Calculations on monoclinic BaAs2P (0 0 1) (C2/m) (4.5 Å thick layer) with DFT-r2SCAN yield a VBM depth below vacuum of 2.38 eV. With rev-vdW-DF2, we obtain for a sheet of GeSbSe (C2/m) (2 layers) a VBM depth below vacuum of 4.73 eV. Calculations on rhombohedral AgYSSe (0001) (R-3m) (10.9 Å thick layer) with MS1 yield a VBM depth below vacuum of 6.22 eV. With DFT-PBEsol, we obtain for orthorhombic Ge3C2 (1 1 0) (Imm2) (11.4 Å thick layer) a VBM depth below vacuum of 4.58 eV. With DFT-HSE06, we obtain for the (11-20) surface of Cd3Zn2SSe4 (R3m) (6.2 Å film) a VBM depth below vacuum of 6.27 eV. Calculations on monoclinic HfCu2Tl2S4 (0 1 0) (C2/m) (3.7 Å thick layer) with N12 yield a VBM depth below vacuum of 5.02 eV. Calculations on the (100) surface of LiCaBi (Pnma) (3.8 Å film) with rMS-RPBEl yield a VBM depth below vacuum of 2.83 eV. Calculations on monoclinic Sr2P2O7 (1 1 0) (C2/m) (17.0 Å thick layer) with N12 yield a VBM depth below vacuum of 5.33 eV. Calculations on tetragonal GaCd2AgS4 (1 0 0) (I-42m) (11.5 Å thick layer) with DFT-HSE06 yield a VBM depth below vacuum of 6.95 eV. With HLE16, we obtain for monoclinic BiAgBaTe3 (0 1 0) (P21/m) (6.8 Å thick layer) a VBM depth below vacuum of 5.55 eV. Calculations on orthorhombic Zn2BeTe3 (1 0 0) (Imm2) (6.3 Å thick layer) with DFT-HSE06 yield a VBM depth below vacuum of 5.81 eV. Calculations on orthorhombic NaHF2 (0 0 1) (Pnnm) (5.2 Å thick layer) with SCAN+rVV10 yield a VBM depth below vacuum of 8.23 eV. With DFT-r2SCAN, we obtain for tetragonal GaMoO4 (1 1 0) (I41md) (4.6 Å thick layer) a VBM depth below vacuum of 5.05 eV. Calculations on tetragonal NiVBaAs2 (1 0 0) (I-4m2) (4.0 Å thick layer) with DFT-HSE06 yield a VBM depth below vacuum of 4.53 eV. Calculations on a two-dimensional structure of orthorhombic ordered W0.5Mo0.5Se0.5Te1.5 (Pmn21) (2-layer-thick film) with SCAN (remark: doubtful) yield a VBM depth below vacuum of 5.16 eV. With r2SCAN+D3(BJ)-ATM, we obtain for the (100) surface of Na3AuO2 (P42/mnm) (14.5 Å film) a VBM depth below vacuum of 3.66 eV. With DFT-r2SCAN, we obtain for a two-dimensional structure of monoclinic MoZnO4 (C2/c) (2-layer-thick film) a VBM depth below vacuum of 7.99 eV. Calculations on the (010) surface of Ga2SSe2 (Cm) (5.6 Å film) with DFT-PBEsol yield a VBM depth below vacuum of 5.76 eV. Calculations on orthorhombic Sn2HfGeO8 (0 0 1) (Immm) (10.0 Å thick layer) with mBEEF yield a VBM depth below vacuum of 7.38 eV. With r2SCAN+D3(BJ)-ATM, we obtain for the (100) surface of Rb2PdSSe (Cmc21) (3.7 Å film) a VBM depth below vacuum of 3.03 eV. Calculations on orthorhombic Na2CsH2F (0 1 0) (Immm) (6.9 Å thick layer) with DFT-r2SCAN yield a VBM depth below vacuum of 4.31 eV. Calculations on monoclinic LaHS2 (0 1 0) (P21/m) (13.2 Å thick layer) with DFT-HSE06 yield a VBM depth below vacuum of 6.17 eV. Calculations on tetragonal SrGeN2 (1 1 0) (I-42d) (8.0 Å thick layer) with DFT-HSE06 yield a VBM depth below vacuum of 4.70 eV. Calculations on tetragonal ZnBeGe2As4 (1 0 0) (I-4) (13.8 Å thick layer) with r2SCAN+D3(BJ)-ATM yield a VBM depth below vacuum of 5.31 eV. Calculations on the (100) surface of BaAl2S4 (P4/nbm) (11.5 Å film) with DFT-PBEsol yield a VBM depth below vacuum of 6.21 eV. With DFT-PBEsol, we obtain for monoclinic AuTlI6 (1 0 0) (C2/m) (21.6 Å thick layer) a VBM depth below vacuum of 5.71 eV. With WC, we obtain for the (100) surface of MgHgTe2 (Pmn21) (6.9 Å film) a VBM depth below vacuum of 5.21 eV. With HSEsol, we obtain for tetragonal Zn2CdSeTe2 (1 0 0) (I-4m2) (10.7 Å thick layer) a VBM depth below vacuum of 5.73 eV. Calculations on monoclinic ordered Cd0.75Zn0.25S0.75Se0.25 (0 1 0) (Cm) (8.1 Å thick layer) with optB88-vdW yield a VBM depth below vacuum of 6.22 eV. Calculations on a sheet of InGaSSe2 (R3m) (1 layer) with HSE06+D3(BJ) (remark: doubtful) yield a VBM depth below vacuum of 5.17 eV. Calculations on the (100) surface of Ba2AgSbO6 (I4/m) (11.2 Å film) with DFT-PBEsol yield a VBM depth below vacuum of 5.57 eV. With DFT-HSE06, we obtain for orthorhombic BiY2SbO8 (0 1 0) (Cmmm) (7.2 Å thick layer) a VBM depth below vacuum of 8.37 eV.